Calculated properties

When the intermetallic YRuCo2Ga4(10-10) surface (#166) (3.5 Å film) is calculated with DFT-HSE06, the total magnetic moment per atom is 0.4 Bohr magnetons per atom.
When the (11-20) surface of potassium lithium manganese chloride KLiMnCl6 (#149) (12.5 Å film) is calculated with DFT-HSE06, the total magnetic moment per atom is 0.3 Bohr magnetons per atom.
We ran WC on intermetallic ZrRhAu (#107) and found that its DOS within ~0.2 eV of EF is 0.648 states/eV per atom and its Fermi-surface average of vF is 2.963 10⁵ m/s.
We ran rMS-RPBEl on the intermetallic Sc3AgIn2(110) surface (#123) (7.1 Å film) (remark: doubtful) and found that its DOS within ~0.2 eV of EF is 0.852 states/eV per atom.
We ran DFT-HSE06 on the HgCuSI(010) surface (#33) (8.3 Å film) (remark: doubtful: the cell's symmetry or starting geometry may have kept it from a lower structure) and found that its surface energy σ is 0.2 J/m2.
We ran r2SCAN+rVV10 on an atomically thin sheet of tantalum iron telluride TaFeTe2 (#156) (1 layer) and found that its DOS within ~0.2 eV of EF is 0.204 states/eV per atom, its spin polarization around the Fermi energy is -99.32 % and its maximum local spin moment is 1.485 μ_B.
We ran TM on a V_In (q = 0) center in indium gallium selenide InGa3Se4 (#25) (32-atom cell, from the pure elements) (remark: doubtful: it includes the strain energy of another functional's geometry) and found that its formation energy E_f is 2.1 eV.
When the (100) surface of cesium silver fluoride Cs3AgF4 (#71) (8.1 Å film) is calculated with DFT-PBEsol, the conduction band minimum below the vacuum level is 1.2 eV.
We ran mBEEF on a Sn_S (q = 0) center (site 2 of 5) in Sn2Hf2S5Se3 (#6) (24-atom cell) (remark: doubtful: the cells may differ in a second way, such as a distortion that only some of them made, so their differences needn't come from the stated change) and found that its calculated HOMO-LUMO gap is 0.000 eV.
When a film with its surfaces parallel to the (010) planes of iridium telluride IrTe5 (about 8 Å thick, with Se for the outermost Te) is calculated with DFT-PBEsol, the workfunction is 5.0 eV.
When a V_Sn (q = 0) center (site 1 of 3) in intermetallic Sr2AuCu3Sn4 (#115) (30-atom cell) is calculated with DFT-PBEsol, the DOS within ~0.4 eV of EF is 0.422 states/eV per atom.
We ran SG4 on a Br_Se center in titanium selenide Ti5Se4 (#87) (1 in 12) and found that its DOS within ~0.4 eV of EF is 0.701 states/eV per atom.
We ran r2SCAN+D3(BJ) on a Cl_S (q = 0) center in InBa3S4Cl (#140) (36-atom cell) and found that its total magnetization of the cell is 1 μ_B and its maximum local spin moment is 0.212 μ_B.
When a V_Hg (q = 0) center (next to 2 S and 2 Se) in Hg3SSeTe (#44) (30-atom cell) is calculated with DFT-PBEsol, the calculated HOMO-LUMO gap is 0.000 eV.
We ran DFT-r2SCAN on a Te_P center (site 2 of 2) in Mg2Si2P3As (#5) (1 in 12) and found that its lattice constant a is 11.85 Å, its b-axis lattice constant is 5.820 Å, its c is 5.799 Å, its avg. dopant–NN distance (4 neighbors) is 2.722 Å and its change in cell volume per atom is 2.105 %.
When intermetallic Sr2InAg4Ga3 (#115) is calculated with DFT-r2SCAN, the average volume per atom is 23 Å3/atom.